Simulation summary

Crystal, Case, Theory, Remark, Result
bare Si(100) slab with buckled Si–Si dimers in p(2×2) periodicity, "reaction SiHCl3 → SiHCl2* + Cl*, 1.18 nm² cell, gas at 10 Pa", transition-state theory on r2SCAN+rVV10, this method missed its lab check on sticking probabilities; a lower path may exist, "log10 of the net rate per site in s⁻¹ at 150 °C, for this reaction in the absence of competing ones 2.2; log10 of the net rate per site in s⁻¹ at 250 °C, for this reaction in the absence of competing ones 1.8; log10 of the net rate per site in s⁻¹ at 350 °C, for this reaction in the absence of competing ones 1.5; log10 of the net rate per site in s⁻¹ at 450 °C, for this reaction in the absence of competing ones 1.4"
gas-phase reaction Si(NMe2)3(OiPr) → Si(NMe2)3(OH) + propene, -, transition-state theory on r2SCAN-D4//PBE0-D3(BJ), not checked against measurements, decadic logarithm of k∞ in s⁻¹ at a temperature of 200 °C -12.6; decadic logarithm of k∞ in s⁻¹ at a temperature of 300 °C -8.0; decadic logarithm of k∞ in s⁻¹ at a temperature of 400 °C -4.8
the reaction cyclo[C(CH2CH3)(SiH3)CHCHCHCH]* → (EtCp)* + SiH3* on Si-terminated CoSi2(111), -, harmonic transition-state theory on RPBE//rev-vdW-DF2, "the reactant is unbound in this method, so this means little", log10 of the rate constant of the forward reaction in s⁻¹ at 200 °C 3.8; log10 of the rate constant of the forward reaction in s⁻¹ at 300 °C 5.3; log10 of the rate constant of the forward reaction in s⁻¹ at 400 °C 6.3
OH-terminated amorphous Ta2O5 (4.7 OH nm⁻²), "reaction C5H13O2Si* + H2 → C5H14O2Si + H* at a full inhibitor layer of trimethoxy(propyl)silane (bound by Si(nPr)(OMe)3 + H* → SiC5H13O2* + CH4O; 1.6 per nm²), 1.27 nm² cell, gas at 10 Pa", transition-state theory on optB88-vdW//r2SCAN+rVV10, r2SCAN+rVV10 missed its lab check on layers' densities and losses; one patch of a glass that a learned potential made; the loss may only thin the layer; the slab has a lower form, "log10 of the net rate per site in s⁻¹ at 150 °C, for this reaction in the absence of competing ones -25.8; log10 of the net rate per site in s⁻¹ at 250 °C, for this reaction in the absence of competing ones -20.4; log10 of the net rate per site in s⁻¹ at 350 °C, for this reaction in the absence of competing ones -16.7; log10 of the net rate per site in s⁻¹ at 450 °C, for this reaction in the absence of competing ones -14.0"